{"compound": "tetragonal ZrNbPt12Sb2", "space_group": "I4/mmm", "method": "DFT-PBEsol", "average volume per atom [Å³ per atom]": 16.1}
{"compound": "tetragonal LaGd2SnO", "space_group": "P4/mmm", "method": "DFT-PBEsol", "remark": "not the ground state", "average volume per atom [Å³ per atom]": 22.8}
{"compound": "rhombohedral In4As3", "space_group": "R-3m", "system": "external pressure of 4 GPa", "method": "PET-OMat-S (machine-learned potential)", "average volume per atom [Å³ per atom]": 23.4}
{"compound": "Mg2Sn2SbPAs2", "space_group": "P1", "method": "DFT-r2SCAN", "average volume per atom [Å³ per atom]": 28.5}
{"compound": "orthorhombic BaMg2O3", "space_group": "Immm", "method": "MACE-MPA-0 (machine-learned potential)", "average volume per atom [Å³ per atom]": 13.7}
{"compound": "tetragonal FeCoAl2", "space_group": "P4/mmm", "method": "WC", "average volume per atom [Å³ per atom]": 11.5}
{"compound": "cubic HfAgCuAl", "space_group": "F-43m", "method": "SCAN", "average volume per atom [Å³ per atom]": 15.8}
{"compound": "triclinic PdPt3Si4", "space_group": "P-1", "method": "SevenNet-0 (machine-learned potential)", "average volume per atom [Å³ per atom]": 15.3}
{"compound": "rhombohedral HgZn4S2Se3", "space_group": "R3m", "system": "(10-10) biaxial strain, ε = -2.4%", "method": "DFT-HSE06", "average volume per atom [Å³ per atom]": 22.4}
{"compound": "rhombohedral Hg3SnSeTe3", "space_group": "R3m", "method": "DFT (LDA)", "average volume per atom [Å³ per atom]": 25.7}
{"compound": "monoclinic Sn8S4SeTe3", "space_group": "C2/m", "system": "uniaxial [001] strain of +1%", "method": "DFT-PBEsol", "average volume per atom [Å³ per atom]": 26.6}
{"compound": "ZrNb2VN4", "space_group": "P2/m", "system": "spins alternating (010) planes", "method": "DFT-PBEsol", "average volume per atom [Å³ per atom]": 10.4}
{"compound": "tetragonal Mn3N2", "space_group": "I4/mmm", "system": "(001) biaxial strain, ε = -1%", "method": "PET-OMat-S (machine-learned potential)", "remark": "not the ground state", "average volume per atom [Å³ per atom]": 9.6}
{"compound": "cubic Nb6GaGe", "space_group": "Pm-3", "method": "SCAN", "average volume per atom [Å³ per atom]": 17.2}
{"compound": "Sr2Au3Ag4", "space_group": "Fmmm", "system": "-1.5% uniaxial strain along [001]", "method": "DFT-HSE06", "average volume per atom [Å³ per atom]": 22.0}
{"compound": "rhombohedral SrNiAgSi", "space_group": "R3m", "method": "SevenNet-l3i5 (machine-learned potential)", "average volume per atom [Å³ per atom]": 20.9}